DFT results

crystal; symmetry; system; functional; remark; result
Nb6InSn; Pm-3; neutral Sn-on-In antisite, 32-atom cell, from the pure elements; RPBE; doubtful: it includes the strain energy of another functional's geometry; E_f -0.75 eV
NbRu2Al; P4/mmm; (110) surface, 4.4 Å film; DFT (PBE); -; γ_surf 2.20 J/m2